First-principles data

B2 iron rhodium, V_Rh× / DFT-r2SCAN / change in total supercell magnetisation on introducing a vacancy -1.28 Bohr magnetons
InNbO4 in P2/c, neutral In vacancy / DFT-r2SCAN / change in total supercell magnetisation on introducing a vacancy 1 Bohr magnetons